polar orthorhombic HfO2 doped with 6.25% Si (cation-site basis), dopant-ordered by filling adjacent cation planes perpendicular to the Pca2_1 c axis in turn, no external stress, supercell composition Hf30Si2O64; DFT (LDA) (remark: not checked against measurements); calculated bandgap energy (counting any defect levels) 4.28 eV
dissociative ionization of gas-phase MoO2I by electron impact to give MoO2⁺ + I + 2e⁻; ωB97M-V//ωB97X-D3(BJ) (remark: not checked against measurements); thermochemical onset at 0 K 11.69 eV
gas-phase ion-pair formation e⁻ + nBuOH → CH2CH2OH⁺ (rearranged) + C2H5⁻ + e⁻, parent molecule: 1-butanol; B2GP-PLYP-D3(BJ)//ωB97X-D3(BJ) (remark: not checked against measurements); thermochemical onset at 0 K 10.33 eV
amorphous HfO2 with 6.7 OH per nm², reaction O-[C5H13O2Si]* + Hf(MeCp)2Me(OMe) → O-Hf(MeCp)2(OMe)* + [C5H13O2Si]Me* (Hf(MeCp)2Me(OMe) = methoxo(methyl)bis(methylcyclopentadienyl)hafnium) at a full inhibitor layer of trimethoxy(propyl)silane (bound by Si(nPr)(OMe)3 + H* → SiC5H13O2* + CH4O; 2.5 per nm²), less one molecule per cell,, 1.19 nm² cell; r²SCAN+rVV10 (remark: not checked against measurements; a spectator ligand has slipped on or left its metal; one patch of a glass that a learned potential made); reaction energy to the adsorbed products, relative to the separated reactants 0.05 eV